| Compound | Space group | Method | WF [eV] |
|---|---|---|---|
| Ru2SrSb2(001) | I4/mmm, tetragonal | GGA-PBEsol | 2.22 |